First-principles data

According to hybrid DFT (HSE06), HoYNBr3 (space group C2/m, No. 12) (remark: 4f levels left out) has a theoretical direct gap Eg^dir of 3.27 eV.
At the r2SCAN+U level, Rb2InPuCl6 (space group P21/c, No. 14) shows a theoretical direct gap Eg^dir of 2.03 eV and a theoretical band gap with SOC of 1.78 eV.
According to hybrid DFT (HSE06), Y2MgCrO6 (space group P-1, No. 2) has a theoretical direct gap Eg^dir of 2.64 eV.
At the hybrid DFT (HSE06) level, LiTaAs2O6 (space group C2, No. 5) shows a theoretical direct gap Eg^dir of 5.16 eV, a theoretical band gap with SOC of 5.06 eV and a theoretical lowest direct bandgap including spin-orbit interaction of 5.10 eV.